PBEsol gives Ca3ZnN2O (P4/mmm, #123) a B0 of 95 GPa.
PBEsol predicts that Ba2ZrPdO6 (Fm-3m, #225) has a B0 of 167 GPa.
rigid-ion Morse (force field) predicts that ZnSc2O4 (Fd-3m) has a B0 of 168 GPa.
vdW-DF-C09 gives MgCdInBi (Pmmm, #47) a B0 of 45 GPa.
N12 gives MgGeBi2 (I-42d, #122) a B0 of 34 GPa.
PBEsol predicts that BaPt2Cu4 (I4/mmm) has a B0 of 132 GPa.
PBEsol predicts that Zr2VC3 (I4/mmm, #139) has a B0 of 248 GPa.
PBEsol predicts that SrZnGa2Sn (Imm2, #44) has a B0 of 54 GPa.
HSE06 gives Lu2TiNbGe2 (P-4m2) a B0 of 107 GPa.
PBEsol predicts that Ca2OS (R-3m) has a B0 of 80 GPa.
MACE-MPA-0 (machine-learned potential) gives Y4BiAsO4 (Cmmm, #65) a B0 of 87 GPa.
PBEsol gives TeSeO6 (R32, #155) (2/2 superlattice) a B0 of 112 GPa.